First-principles data

At the RPBE on r²SCAN geometries level, dissolved Bi in Mo2C [#60] (Δμi ≤ 0 and vacancy E_f ≥ 0 as the only bounds on the rich limits, no limits from other compounds) (remark: the same calculation in r2SCAN missed its lab check; this route is in doubt) shows an equilibrium activation energy of diffusion by Mo vacancies, from its most stable site (Mo-rich) of 4.44 eV and an equilibrium activation energy of diffusion by Mo vacancies, from its most stable site (C-rich) of 4.16 eV.

At the optB86b-vdW on r²SCAN geometries level, dissolved Au in MoC [#187] (Δμi ≤ 0 and vacancy E_f ≥ 0 as the only bounds on the rich limits, no limits from other compounds) (remark: the same calculation in r2SCAN missed its lab check) shows an equilibrium activation energy of diffusion by Mo vacancies, from its most stable site (Mo-rich) of 8.65 eV and an equilibrium activation energy of diffusion by Mo vacancies, from its most stable site (C-rich) of 8.20 eV.

According to PBEsol on r²SCAN geometries, dissolved Ru in Mo3Al [#223] (Δμi ≤ 0 and vacancy E_f ≥ 0 as the only bounds on the rich limits, no limits from other compounds) (remark: the same calculation in r2SCAN missed its lab check; this route is in doubt) has an equilibrium activation energy of diffusion by Mo vacancies, from its most stable site (Mo-rich) of 6.38 eV and an equilibrium activation energy of diffusion by Mo vacancies, from its most stable site (Al-rich) of 6.06 eV.